## amorphous HfO2 with 6.7 OH per nm², reaction [C2H5O]* + HfI4 → I* + [C2H5O]HfI3 at a full inhibitor layer of ethanol (bound by EtOH + OH* → C2H5O* + H2O; 5.9 per nm²), less one molecule per cell,, 1.19 nm² cell, gas at 10 Pa
transition-state theory on optB88-vdW//r²SCAN+rVV10 results
remark: not checked against measurements; a lower path may exist; from a constrained structure, not a true saddle; one patch of a glass that a learned potential made; the top may be a constrained point on the way into the layer; with estimated vibrations
Arrhenius activation energy of the reaction from the adsorbed state at 250 °C: 0.68 eV
log k (base 10, k in s⁻¹) for the surface reaction from the adsorbed state at 250 °C: 5.5
log10 γ (γ = reaction probability per collision) at 250 °C: -3.9

## shorted metal-ferroelectric-metal structure of Pca2_1 Hf0.5Zr0.5O2(001) with W(110) as top and bottom electrodes, 8 cation planes thick, ordered alloy, bcc W strained to fit the film, abrupt single-domain model, polarization counted from cubic fluorite, with W in place of all the outermost cations and 1 O added for each outermost cation at its top interface, polarized toward the top interface
PBEsol with a finer k-mesh on r²SCAN+rVV10 geometries results
remark: the same calculation in HSE06 missed its lab check
n-type SBH (polarization away from the interface): 1.33 eV
EC − EF at the interface that the polarisation points towards: 1.14 eV
depth of the valence-band maximum below the electrode Fermi level (P away from the interface): 2.71 eV
p-type SBH (polarization into the interface): 2.90 eV

## SiO2/Si(111) (model 2), Si dangling bond (backed by three Si, a centre of the Pb family) near the interface, z = 1.6 Å into Si, with z = 0 at interface 1
DFT-HSE06 results
remark: one site in one model; this method failed its lab check
spacing of the (q/q−1) and (q+1/q) charge transition levels, U_eff = ε(q/q−1) − ε(q+1/q), at q = 0: 0.87 eV

## Si(100)-(2×1) with the dangling bond of each dimer atom saturated by H, band of the C-H stretch of CH2 bonded to two C (mixed with the antisymmetric C-H stretch of CH2 bonded to C and Si; one mode per cell) at the reacting site after the step Si-H* + Si(nPr)Cl3 → Si-Si(nPr)Cl2* + HCl, simulation cell of 1.2 nm²
rev-vdW-DF2 results
remark: not checked against measurements; the product may have lower forms
surface-normal component of the infrared intensity per cell: 0.2 km/mol

## unsupported (100) nanosheet comprising 6 cationic layers of orthorhombic Pca21-ZrO2, polar axis [001], no adsorbates
one-shot HSE06 on r²SCAN+rVV10 orbitals and geometries results
remark: not checked against measurements; the k-mesh can miss a band edge
electron affinity measured from the bulk EC to the mean of the two surface vacuum levels: 2.92 eV

## the reaction cyclo[CH(O)CHCHCHCHCH]* → cyclo[CCHCH(O)CHCHCH]* + H* on Mo(321)
harmonic transition-state theory on r²SCAN+rVV10//rev-vdW-DF2 results
remark: the same calculation in rev-vdW-DF2 missed its lab check on barriers
log10(kf/s⁻¹) at 200 °C: 1.7
log10(kf/s⁻¹) at 300 °C: 3.6
log10(kf/s⁻¹) at 400 °C: 5.0
lg(k_rev/s⁻¹) at 300 °C, site-normalised, unit coverages: 1.3

## a shorted capacitor of tetragonal (P4mm) BaTiO3 (001) between Ir-ended IrAl(001) electrodes, 16 cation planes thick, ending in TiO2 below and BaO above, CsCl-type IrAl strained to fit the film, abrupt single-domain model, polarized away from the top interface
r²SCAN+rVV10 results
remark: not checked against measurements
mean bulk cation–anion polar displacement along the out-of-plane direction: 0.14 Å

## interstitial H in amorphous In-Ga-Zn oxide (In:Ga:Zn = 3:1:2), 168-atom sample no. 7
r²SCAN + transition-state theory results
remark: a learned potential made the glass; the activation energy is too high, to judge by measurements
diffusion activation energy of the defect (charge state +1, 100–400 °C): 1.33 eV
base-10 logarithm of the diffusivity prefactor D0 in cm²/s in the +1 charge state, 100–400 °C: -0.4

## W(C2H4)F5* → WF5* + C2H4* on W(110)
r²SCAN+rVV10//rev-vdW-DF2 results
remark: the same calculation in rev-vdW-DF2 missed its lab check; a bond is so stretched that an adsorbate may be little more than its pieces; the saddle is mainly another motion than the bond's breaking
ETS − EIS, with the adsorbed reactant as initial state: 0.21 eV

## Ta in Im-3m, #229, (110) equi-biaxial tensile straining with free Poisson relaxation perpendicular to the plane
DFT-PBEsol results
remark: not checked against measurements; in r2SCAN an instability sets in before the peak
biaxial σ_ideal (true stress, first peak): 16.2 GPa
biaxial ε_eng at σ_peak: 12 %

## vacant S site near the amorphous SiO2/monolayer MoS2 interface, 1.5 Å into the monolayer MoS2 from interface 1, total charge +1, reaction: H in the S vacancy → the vacancy + H on a nearby anion
r²SCAN+rVV10 + harmonic transition-state theory results
remark: one path at one site in one model; may include a change elsewhere in the stack; only H's modes are counted; no tunnelling; not checked against measurements
forward H/D kinetic isotope effect at 125 °C: 1.0
forward H/D kinetic isotope effect at 400 °C: 1.1
reverse H/D kinetic isotope effect at 125 °C: 2.8
reverse H/D kinetic isotope effect at 400 °C: 1.9

## α-cristobalite SiO2(101) with 4.9 single silanols per nm², Cl atom (in Cl2HHfO; bonded to Hf; one of 2 alike) of the adsorbed product of the step O-HfCl3* + H2O → O-HfCl2(OH)* + HCl (earlier: HfCl4 binds at O-H and loses Cl as HCl), coverage 0.61 per nm²
r²SCAN ΔSCF on r²SCAN+rVV10 geometries results
remark: its lab check passed, but had no case like this; the product may have lower forms
Cl 2p3/2 binding energy (referenced to the vacuum level of the adsorbate-free surface, calibrated to one measured line): 204.92 eV

## gas-phase dissociative ionization e⁻ + RuCpEt(CO) → RuCp(CO) + C2H5⁺ + 2 e⁻
ωB97M-V//ωB97X-D3(BJ) results
remark: not checked against measurements
thermochemical threshold Eth(0 K): 10.95 eV

## gaseous MoCpH(CO)2⁺, doublet, cation of: dicarbonyl(cyclopentadienyl)hydridomolybdenum
r²SCAN-D4//ωB97X-D3(BJ) results
electronic energy of the quartet relative to the doublet: 0.42 eV

## vacancy-compensated Sc-doped Pca2₁ Hf0.5Zr0.5O2, Sc on 12.5% of cation sites and vacancies on 3.12% of O sites, zero external stress, single Hf14Zr14Sc4O62 SQS cell, concerted ferroelectric switching via tetragonal geometry
HSE06 on r²SCAN+rVV10 geometries results
theoretical VBM–CBM gap (at the transition state): 5.46 eV

## 4H-SiC in P6_3mc, #186, Si-site As, polytype 4H, cubic (k) Si lattice site, charge state q = +1
r²SCAN + T-matrix results
remark: not checked against measurements; the defect's scattering is probably a little low; a weak resonance can come from the cell's size
frequency of resonant phonon scattering: 6.5 THz

## hydrogenated amorphous silicon carbon nitride (SiCN:H) with 21 at.% H (model composition Si46N32C26H28), one CO molecule
rev-vdW-DF2 on r²SCAN+rVV10 geometries results
remark: not checked against measurements; the glass is a bond-switching model; for the intact gas, which may also react with the glass; may be too low, as a cell with no path isn't counted; in some cells the gas reacts beyond the saddle, or counted from a lower form of the glass
overall diffusion barrier along the optimal minimum-energy path (MEP) through the glass, referenced to the lowest-energy site (3-cell median): 1.82 eV

## TaN(001)/a-SiO2/TaN(001) (+4.0 O/nm²), mean line of the regular Si atoms 3 to 5.5 Å from the metal in the amorphous SiO2 in a stack
r²SCAN ΔSCF results
remark: one small model of the interface; the oxide's binding energies are probably too high
silicon 2p photoelectron binding energy Eb below the Fermi level, calibrated to one experimental reference line: 103.53 eV

## gas-phase reaction Zn(vinyl)2 → Zn(vinyl) + vinyl
PBE0-D3(BJ) results
remark: not checked against measurements
DH_298 (bond dissociation enthalpy): 328.3 kJ/mol
entropy of reaction at 298 K and 1 bar: 169 J/(mol K)

## alpha-Al2O3, C–N defect pair (C_O–N_O), charge -1, atom: Al with 4 O at 1.82 to 2.29 Å, 1 N at 1.83 Å and 1 C at 1.94 Å, 1.8 Å from the defect
HSE06 ΔSCF on r²SCAN geometries results
remark: such values missed their lab check, which had only other elements
Al 2p core-level shift relative to the perfect crystal: -1.81 eV

## amorphous La2Si2O7 with one added Ru atom, charge state +2, EF at midgap, averaged over the lowest-energy site of each cell
PBEsol on r²SCAN geometries results
remark: not checked against measurements; a learned potential made the glass
heat of solution relative to bulk Ru: 3.27 eV
formation energy with μ_Ru set to the energy of an isolated Ru atom: -4.50 eV

## Sc + Bi system (two neutral atoms in free space), collision: head-on, energy: CM frame, electronic state: lowest found
scalar-relativistic MP2 results
remark: not checked against measurements
minimum interatomic separation R_min in a collision at 300 eV: 0.904 Å
minimum interatomic separation R_min in a collision at 1000 eV: 0.652 Å
minimum interatomic separation R_min in a collision at 3000 eV: 0.4613 Å

## InP (F-43m) with Be replacing 3.7% of the In atoms (7.3×10²⁰ cm⁻³), regular array of uncharged dopant atoms, r2SCAN+rVV10-optimized cell of the undoped host, spin-orbit effects omitted
TASK on r²SCAN geometries results
remark: not checked against measurements
energy of the VBM above the Fermi level for the undoped host at the same hole concentration, assuming rigid bands: 0.205 eV
g(EF) of the undoped host in the rigid-band model at equal hole concentration: 5.5e+21 per eV per cm³

## amorphous 1:2:1 indium-gallium-zinc oxide, hydroxyl's O at an O vacancy holding two H (charge +2)
r²SCAN ΔSCF results
remark: a learned potential made the glass; without the cell's charged background, about 0.2 eV higher per unit of positive charge; some sites include a lasting rearrangement of the glass
mean O 1s binding energy of 4 sites minus that of all O atoms in the defect-free film: 1.39 eV
Eb(O 1s, lowest of 4 sites) − Eb(O 1s, defect-free film mean): 0.86 eV
O 1s binding energy minus its mean over O atoms in the defect-free film, highest of 4 sites: 2.08 eV

## heavily As-doped Si3Ge (P-4m2) with 6.25% substitution on the Ge sublattice (7.5×10²⁰ cm⁻³), ordered-alloy model, periodic arrangement of neutral dopant atoms, cell size and shape as in the undoped r2SCAN bulk
DFT-r2SCAN results
remark: the same calculation in HSE06 missed its lab check
change in optical m* on switching on spin-orbit coupling for the pristine host in the rigid-band approximation (RBA) at the same n-type carrier density: 0.0 %

## gas-phase dissociative ionization e⁻ + MoCl3(NMe2) → MoCl3 + NMe2⁺ + 2 e⁻
r²SCAN-D4//ωB97X-D3(BJ) results
remark: not checked against measurements; a ground state's spin is unsure; the ion is taken intact, though it has a lower isomer
thermochemical threshold Eth(0 K): 11.47 eV

## gas-phase dissociative electron attachment e⁻ + BMe2(NMe3) → BMe2⁻ + NMe3
r²SCAN-D4//ωB97X-D3(BJ) results
remark: not checked against measurements
thermochemical threshold Eth(0 K): 1.18 eV

## InGaZnO4 in the amorphous state, O atom (bonded to 1 In and 2 Ga; 1.79 Å from the defect) at interstitial H (charge +1; as a hydroxyl; nearest metals In at 2.4 Å, Zn at 2.5 Å, Zn at 2.6 Å, In at 2.6 Å and Ga at 2.7 Å)
DFT-r2SCAN results
remark: such values missed their lab check; a learned potential made the glass
nuclear quadrupole coupling constant C_Q of ¹⁷O: 5.56 MHz
asymmetry parameter η of the electric field gradient tensor: 0.22

## the second transition state in the aqueous cleavage of the Si-O bond of Si(OSiH3)2(SiH3)-OSiH3 (a cluster model of silicon's native oxide) by OH⁻, 3 further explicit waters, etchant at 1 mol/L, associative path; at this point: Si-O breaks
ωB97M-V/SMD//B3LYP-D4 results
Wiberg index of the scissile Si–O bond to the leaving group: 0.20
IAO partial charge of the central Si: 1.49 e
intrinsic atomic orbital (IAO) charge of the departing oxygen: -1.03 e

## polar orthorhombic (Pca21) Hf0.5Zr0.5O2 with Al on 12.5% of the cation sites, Ce on 6.25% of the cation sites and compensating vacancies on 3.12% of the O sites, stress-free, one quasi-random Hf13Zr13Al4Ce2O62 cell
HSE06 on r²SCAN+rVV10 geometries results
remark: not checked against measurements
theoretical VBM–CBM gap (counting any defect levels): 3.40 eV

## perovskite SrTiO3 with 1 Ti vacancy and 2 O vacancies in 8 formula units, lowest arrangement found, stress-free, space group P1, pseudocubic axes a ≤ b ≤ c, single domain at 0 K and fixed strain
r²SCAN+rVV10 with PBEsol's Born charges and ε∞ results
remark: this method missed its lab check; the cell is polar, so this may be a frozen ferroelectric's response; omits the quantum motion that keeps real SrTiO3 non-polar
avg. static dielectric constant κ: 83.5
εa(0): 97.6
static relative permittivity along the b axis: 80.3
static dielectric tensor component εcc: 72.6

## Ga2O3 in the amorphous state, Ga atom (neighbours O at 1.82, 1.88, 1.89 and 1.92 Å; nearest metal Ga at 3.15 Å; 4.19 Å from the defect) at an O vacancy (charge +1; the missing O was bonded to 3 Ga; nearest metals Ga at 1.8 Å, Ga at 1.8 Å, Ga at 2.8 Å, Ga at 3.1 Å and Ga at 3.6 Å)
HSE06 on r²SCAN geometries results
remark: not checked against measurements; a learned potential made the glass; this method's Ga and In couplings were 30 to 70% too small in two measured radicals; the isotropic part lacks core polarization; this form is never the stable one in HSE06
⁶⁹Ga isotropic hyperfine coupling constant: 60.7 MHz
smallest-magnitude ⁶⁹Ga A-tensor principal value: 57.6 MHz
principal value of A(⁶⁹Ga) with the second-largest magnitude: 57.8 MHz
gallium-69 principal hyperfine parameter A of largest magnitude: 66.6 MHz